| Crystal | System | Method | Remark | Result |
|---|---|---|---|---|
| MoH$_{2}$* → MoH* + H* on the Si-terminated (10$\bar{1}$1) surface of hexagonal MoSi$_{2}$ | - | harmonic transition-state theory on optB88-vdW//rev-vdW-DF2 | the same calculation in rev-vdW-DF2 missed its lab check on barriers; the surface itself rearranges; an adsorbed atom has sunk below the surface; the barrier may be far too high, as the path may not begin at the reactant's lowest pose | log10 of the forward rate coefficient in s⁻¹ at 200 °C 9.4; log10 of the forward rate coefficient in s⁻¹ at 300 °C 10.1; log10 of the forward rate coefficient in s⁻¹ at 400 °C 10.6 |
| elementary step BC* → C* + B* over Mo(321) | - | harmonic transition-state theory on r²SCAN+rVV10//rev-vdW-DF2 | the same calculation in rev-vdW-DF2 missed its lab check on barriers; only an estimate, as no saddle converged | log10 of the forward rate coefficient in s⁻¹ at 200 °C 3.5; log10 of the forward rate coefficient in s⁻¹ at 300 °C 5.2; log10 of the forward rate coefficient in s⁻¹ at 400 °C 6.4; base-10 logarithm of the per-site reverse rate constant in s⁻¹ at 300 °C and unit coverages 9.5 |
| reaction Ru(dmpd)2* → Ru(dmpd)* + dmpd* on Ru(10-11) | dmpd: 2,4-dimethylpentadienyl | harmonic transition-state theory on rev-vdW-DF2 | this method missed its lab check on barriers; the path may rise further; only an estimate, as no saddle converged | log10 of the forward rate coefficient in s⁻¹ at 200 °C 9.9; log10 of the forward rate coefficient in s⁻¹ at 300 °C 10.3; log10 of the forward rate coefficient in s⁻¹ at 400 °C 10.6; base-10 logarithm of the per-site reverse rate constant in s⁻¹ at 300 °C and unit coverages -28.6; log10 of the reaction probability per gas-surface collision at 300 °C 0.0 |
| dissociation of adsorbed CH$_{3}$C(C)CH into adsorbed CH$_{3}$CC and CH on the Al-terminated RuAl(100) surface | - | harmonic transition-state theory on r²SCAN+rVV10//rev-vdW-DF2 | the same calculation in rev-vdW-DF2 missed its lab check on barriers | log10 of the forward rate coefficient in s⁻¹ at 200 °C -3.1; log10 of the forward rate coefficient in s⁻¹ at 300 °C -0.2; log10 of the forward rate coefficient in s⁻¹ at 400 °C 1.9; base-10 logarithm of the per-site reverse rate constant in s⁻¹ at 300 °C and unit coverages 6.8 |
| dissociation of adsorbed SiHF into adsorbed SiF and an adsorbed H atom on Si-terminated IrSi(011) (axes b < a < c) | - | harmonic transition-state theory on r²SCAN+rVV10//rev-vdW-DF2 | the same calculation in rev-vdW-DF2 missed its lab check on barriers | log10 of the forward rate coefficient in s⁻¹ at 200 °C 6.3; log10 of the forward rate coefficient in s⁻¹ at 300 °C 7.4; log10 of the forward rate coefficient in s⁻¹ at 400 °C 8.2; base-10 logarithm of the per-site reverse rate constant in s⁻¹ at 300 °C and unit coverages 7.8 |
| the reaction H2* → 2 H* on Si-terminated CoSi2(111) | - | harmonic transition-state theory on optB88-vdW//rev-vdW-DF2 | the same calculation in rev-vdW-DF2 missed its lab check on barriers; the saddle is mainly another motion than the bond's breaking | log10 of the forward rate coefficient in s⁻¹ at 200 °C 4.4; log10 of the forward rate coefficient in s⁻¹ at 300 °C 5.5; log10 of the forward rate coefficient in s⁻¹ at 400 °C 6.3; base-10 logarithm of the per-site reverse rate constant in s⁻¹ at 300 °C and unit coverages 4.3; log10 of the reaction probability per gas-surface collision at 300 °C -5.6 |
| the reaction cyclo[CCCH2CHCHCHCH2CH]* → cyclo[CCCH2CHCHCCH2CH]* + H* on Rh(111) | - | harmonic transition-state theory on optB88-vdW//rev-vdW-DF2 | the same calculation in rev-vdW-DF2 missed its lab check on barriers | log10 of the forward rate coefficient in s⁻¹ at 200 °C 6.6; log10 of the forward rate coefficient in s⁻¹ at 300 °C 7.7; log10 of the forward rate coefficient in s⁻¹ at 400 °C 8.5; base-10 logarithm of the per-site reverse rate constant in s⁻¹ at 300 °C and unit coverages 7.2 |
| dissociation step *Ti(HI)(NH) → *Ti(NH) + *HI on the (100) facet of TiN terminated by both N and Ti | - | harmonic transition-state theory on optB88-vdW//rev-vdW-DF2 | the same calculation in rev-vdW-DF2 missed its lab check on barriers | log10 of the forward rate coefficient in s⁻¹ at 200 °C 8.0; log10 of the forward rate coefficient in s⁻¹ at 300 °C 9.0; log10 of the forward rate coefficient in s⁻¹ at 400 °C 9.6; base-10 logarithm of the per-site reverse rate constant in s⁻¹ at 300 °C and unit coverages 12.9 |
| dissociation of adsorbed HCHO into adsorbed CH$_{2}$ and O on the Al/Sc-terminated Al$_{3}$Sc(111) surface | - | harmonic transition-state theory on optB88-vdW//rev-vdW-DF2 | the same calculation in rev-vdW-DF2 missed its lab check on barriers | log10 of the forward rate coefficient in s⁻¹ at 200 °C 7.3; log10 of the forward rate coefficient in s⁻¹ at 300 °C 8.4; log10 of the forward rate coefficient in s⁻¹ at 400 °C 9.2; base-10 logarithm of the per-site reverse rate constant in s⁻¹ at 300 °C and unit coverages -9.6; log10 of the reaction probability per gas-surface collision at 300 °C 0.0 |
| reaction SiFCH$_{3}$* → CH$_{3}$* + SiF* on Si-terminated MnP-type RhSi(011) (axes b < a < c) | - | harmonic transition-state theory on r²SCAN+rVV10//rev-vdW-DF2 | the same calculation in rev-vdW-DF2 missed its lab check on barriers | log10 of the forward rate coefficient in s⁻¹ at 200 °C 3.2; log10 of the forward rate coefficient in s⁻¹ at 300 °C 4.9; log10 of the forward rate coefficient in s⁻¹ at 400 °C 6.1; base-10 logarithm of the per-site reverse rate constant in s⁻¹ at 300 °C and unit coverages 5.8 |
| reaction HCl* + O* → OH* + Cl* on Ni/Si-terminated NiSi(010) (axes b < a < c) | - | harmonic transition-state theory on rev-vdW-DF2 | this method missed its lab check on barriers | 200 °C forward rate constant per site at unit coverages, log10(k/s⁻¹) 11.9; 300 °C forward rate constant per site at unit coverages, log10(k/s⁻¹) 11.8; 400 °C forward rate constant per site at unit coverages, log10(k/s⁻¹) 11.7; base-10 logarithm of the per-site reverse rate constant in s⁻¹ at 300 °C and unit coverages 3.9 |
| the reaction SiF3I* → SiF3* + I* on Si-terminated TaSi2(10-12) | - | harmonic transition-state theory on optB88-vdW//rev-vdW-DF2 | the same calculation in rev-vdW-DF2 missed its lab check on barriers | log10 of the forward rate coefficient in s⁻¹ at 200 °C 9.5; log10 of the forward rate coefficient in s⁻¹ at 300 °C 10.0; log10 of the forward rate coefficient in s⁻¹ at 400 °C 10.4; log10 of the reaction probability per gas-surface collision at 300 °C -2.7 |
| the reaction AlHI2* → AlHI* + I* on Al/Co-terminated CoAl(110) | - | harmonic transition-state theory on rev-vdW-DF2 | this method missed its lab check on barriers; an adsorbate has partly split; the barrier may be too low, as DFT didn't follow the whole path | log10 of the forward rate coefficient in s⁻¹ at 200 °C 10.3; log10 of the forward rate coefficient in s⁻¹ at 300 °C 10.7; log10 of the forward rate coefficient in s⁻¹ at 400 °C 10.9 |
| the reaction SiH2Cl2* → SiHCl2* + H* on Si-terminated C54-TiSi2(111) precovered with 10.3 Cl per nm² | 1.36 nm² cell | harmonic transition-state theory on r²SCAN+rVV10//rev-vdW-DF2 | the same calculation in rev-vdW-DF2 missed its lab check on clean surfaces' barriers; the surface itself rearranges; the layer rearranges into a lower form than its reference; an adsorbed state may be short-lived; the layer has a lower arrangement that the search missed; counts from the reactant's rearranged layer; the top may be too high, as its layer is in a higher form than the reactant's; may include a further rebuilding of the surface | log10 of the forward rate coefficient in s⁻¹ at 200 °C -4.6; log10 of the forward rate coefficient in s⁻¹ at 300 °C -1.7; log10 of the forward rate coefficient in s⁻¹ at 400 °C 0.3 |
| Ir(C$_{2}$H$_{5}$)F$_{5}$* fragmentation step giving IrF$_{5}$* + C$_{2}$H$_{5}$* on an Ir(111) slab | - | harmonic transition-state theory on RPBE//rev-vdW-DF2 | only an estimate, as no saddle converged | log10 of the forward rate coefficient in s⁻¹ at 200 °C -6.6; log10 of the forward rate coefficient in s⁻¹ at 300 °C -3.2; log10 of the forward rate coefficient in s⁻¹ at 400 °C -0.8; base-10 logarithm of the per-site reverse rate constant in s⁻¹ at 300 °C and unit coverages -1.7 |
| splitting of adsorbed Al(CH$_{3}$CH(CH$_{2}$)CH$_{3}$)3I into surface-bound Al(CH$_{3}$CH(CH$_{2}$)CH$_{3}$)3 and one iodine adatom on the aluminum-terminated (110) face of Al$_{3}$Ta | - | harmonic transition-state theory on optB88-vdW//rev-vdW-DF2 | the same calculation in rev-vdW-DF2 missed its lab check on barriers; only an estimate, as no saddle converged | log10 of the forward rate coefficient in s⁻¹ at 200 °C 8.7; log10 of the forward rate coefficient in s⁻¹ at 300 °C 9.5; log10 of the forward rate coefficient in s⁻¹ at 400 °C 10.0; base-10 logarithm of the per-site reverse rate constant in s⁻¹ at 300 °C and unit coverages 10.5 |
| elementary step CH$_{2}$CH$_{2}$I* + * → CH$_{2}$ICH* + H* on W(110) | - | harmonic transition-state theory on RPBE//rev-vdW-DF2 | the path may rise further; only an estimate, as no saddle converged | log10 of the forward rate coefficient in s⁻¹ at 200 °C 12.6; log10 of the forward rate coefficient in s⁻¹ at 300 °C 12.8; log10 of the forward rate coefficient in s⁻¹ at 400 °C 13.0; base-10 logarithm of the per-site reverse rate constant in s⁻¹ at 300 °C and unit coverages 9.5 |
| the reaction CH3CH(CH3)NCHCO* → CH3CH(CH3)NCH* + CO* on Ni(111) | - | harmonic transition-state theory on r²SCAN+rVV10//rev-vdW-DF2 | the same calculation in rev-vdW-DF2 missed its lab check on barriers | log10 of the forward rate coefficient in s⁻¹ at 200 °C 9.2; log10 of the forward rate coefficient in s⁻¹ at 300 °C 9.9; log10 of the forward rate coefficient in s⁻¹ at 400 °C 10.5; base-10 logarithm of the per-site reverse rate constant in s⁻¹ at 300 °C and unit coverages 1.4 |
| MoOCl$_{4}$* + SiCl$_{3}$* → MoOCl$_{3}$* + SiCl$_{4}$* step on the (110) surface of Mo$_{3}$Si with Si termination | - | harmonic transition-state theory on RPBE//rev-vdW-DF2 | - | 200 °C forward rate constant per site at unit coverages, log10(k/s⁻¹) 1.3; 300 °C forward rate constant per site at unit coverages, log10(k/s⁻¹) 3.2; 400 °C forward rate constant per site at unit coverages, log10(k/s⁻¹) 4.6; base-10 logarithm of the per-site reverse rate constant in s⁻¹ at 300 °C and unit coverages 8.0 |
| MoO$_{2}$(NH$_{3}$)Br* → MoO$_{2}$(NH$_{3}$)* + Br* on the Mo/N-terminated β-Mo$_{2}$N(001) surface | - | harmonic transition-state theory on RPBE//rev-vdW-DF2 | the barrier may be too low, as DFT didn't follow the whole path | log10 of the forward rate coefficient in s⁻¹ at 200 °C 8.7; log10 of the forward rate coefficient in s⁻¹ at 300 °C 9.3; log10 of the forward rate coefficient in s⁻¹ at 400 °C 9.8; base-10 logarithm of the per-site reverse rate constant in s⁻¹ at 300 °C and unit coverages 4.5 |
| the reaction N2H4* + Cl* → NH2NH* + HCl* on N-terminated ε-TaN(10-11) | - | harmonic transition-state theory on rev-vdW-DF2 | this method missed its lab check on barriers; probably too high; only an estimate, as no saddle converged; a reactant or product has no intact minimum | 200 °C forward rate constant per site at unit coverages, log10(k/s⁻¹) -3.5; 300 °C forward rate constant per site at unit coverages, log10(k/s⁻¹) -0.2; 400 °C forward rate constant per site at unit coverages, log10(k/s⁻¹) 2.2 |
| dissociation step *Al(CH$_{2}$CHCH$_{2}$)I → *AlI + *CH$_{2}$CHCH$_{2}$ on the (110) facet of NiAl terminated by both Al and Ni | - | harmonic transition-state theory on r²SCAN+rVV10//rev-vdW-DF2 | the same calculation in rev-vdW-DF2 missed its lab check on barriers; the saddle has no imaginary mode on a rigid slab | log10 of the forward rate coefficient in s⁻¹ at 200 °C 9.1; log10 of the forward rate coefficient in s⁻¹ at 300 °C 9.5; log10 of the forward rate coefficient in s⁻¹ at 400 °C 9.9; base-10 logarithm of the per-site reverse rate constant in s⁻¹ at 300 °C and unit coverages 11.4 |
| the reaction CH3C(CH2)NC(CH3)NC(CH2)CH2* + O* → CH3C(CH)NC(CH3)NC(CH2)CH2* + OH* on Cu(111) | - | harmonic transition-state theory on RPBE//rev-vdW-DF2 | - | 200 °C forward rate constant per site at unit coverages, log10(k/s⁻¹) 6.3; 300 °C forward rate constant per site at unit coverages, log10(k/s⁻¹) 7.4; 400 °C forward rate constant per site at unit coverages, log10(k/s⁻¹) 8.2; base-10 logarithm of the per-site reverse rate constant in s⁻¹ at 300 °C and unit coverages 5.8 |